Crystal & Functional & Remark & Dissociation energy at 0 K [eV] \\
\hline
gas-phase dissociation of the loosely bound Pt(CO)$_3$(PH$_3$)⁻ complex into Pt(CO)$_2$(PH$_3$)⁻ and CO & ωB97M-V//ωB97X-D3(BJ) & not checked against measurements & 0.70 \\